Compound & Symmetry & Case & Functional & Result \\
\hline
beta-GaN & - & +0.75% [111] uniaxial strain & GFN1-xTB (tight binding) & energy relative to the unstrained structure 0.381 meV atom⁻¹; uniaxial stress σ (positive in tension) 1.260 GPa \\
rock-salt NaBr & Fm-3m & +4.5% biaxial strain in the (001) plane, other dimensions held & PW91 & energy relative to the unstrained structure 12.06 meV atom⁻¹; ⟨σ$_{∥}$⟩ (tension positive) 1.642 GPa \\